formula; symmetry; functional; remark; formation energy from the elements [eV atom⁻¹]
TaCu2; I4/mmm; RPA@r²SCAN; -; 0.12
CoIrRe6; P4/mmm; OFR2; doubtful: it includes the strain energy of another functional's geometry; -0.03
Ni2Sc7Te2; Imm2; r2SCAN meta-GGA; -; -0.72
Ca2GeS3; C2/c; DFT-LDA; -; -1.66
BaBiCl5ILi; P1; HSE06 hybrid DFT; doubtful: it includes the strain energy of another functional's geometry; -1.69
AsCoCu; P4/nmm; MACE-MPA-0 (machine-learned potential); -; -0.14
AuPd2Sn; Pmmm; DFT (PBEsol); -; -0.37
BiCsNa2; R-3m; PET-OMat-S (machine-learned potential); -; -0.35
TaTi4W5; P4/mmm; r²SCAN+D3(BJ)+SOC; -; 0.09
SSc6Te2; C2/m; DFT (PBEsol); -; -1.05
Hg8SSe7; P3m1; DFT (PBEsol); -; -0.19
Al6Pt5; Immm; DFT (PBEsol); -; -0.93